| Compound | Space group | Method | Remark | Result |
|---|---|---|---|---|
| NbVO4 | Cmm2 | r2SCAN+U | - | elastic constant (C44) 87.0 GPa; elastic constant (C55) 91.5 GPa; elastic constant (C66) 42.2 GPa |
| GdTbO2Br2 | P4mm | HSE06 hybrid DFT | 4f levels left out | calculated least direct gap 5.57 eV |
| Eu2YTaO7 | Cmcm | r2SCAN shifted to the HSE06 gap | - | refractive index at 589 nm (along a) 2.11; refractive index at 589 nm (along b) 2.03; refractive index at 589 nm (along c) 1.97 |
| Ba2ThHfO6 | I4/m | r2SCAN meta-GGA | - | volume 16.4 Å³ per atom |